Simulation summary

crystal & space group & theory & V_zz at the O nucleus [×10²¹ V/m²] & (V_xx − V_yy)/V_zz at the O site & O NQCC (absolute value) [MHz] & highest-frequency O NQR line [MHz] & V_zz at the S nucleus [×10²¹ V/m²] & (V_xx − V_yy)/V_zz at the S site \\
\hline
C10H5ClF2N2OS & #2 & r²SCAN+rVV10 & -14.4 & 0.15 & 8.94 & 2.67 & 17.5 & 0.73 \\